Simulation summary

At the DFT-PBEsol level, rhombohedral Ba₂TlIO₆ (R3) (on the lattice of Sr2TlIO6) shows a softest optical mode frequency at q = 0 (negative if unstable) of -74.91 cm-1, a mean clamped-ion dielectric constant of 5.492 and a directionally averaged long-wavelength refractive index of 2.344.
At the HSE12 level, orthorhombic In₂Al₂N₃As (Cmm2) (at 4.5 GPa) shows a V/N of 14.7 Å³ per atom.
According to DFT-HSE06, SbPSe (Immm) has a computed band gap Eg of 0.00 eV.
At the r2SCAN-L level, rhombohedral CdInAsS (R3m) shows a direction-averaged hole mass mh (harmonic mean) of 0.095 m_0.